First-principles data

crystal, method, remark, forward activation barrier from the adsorbed reactant [eV], energy of the activated complex relative to the reactant in the gas phase [eV]
reaction CpH* → (Cp)* + H* on Al/Cu-terminated η2-CuAl(001) (axes b < c < a), rev-vdW-DF2, this method missed its lab check, 0.87, -0.77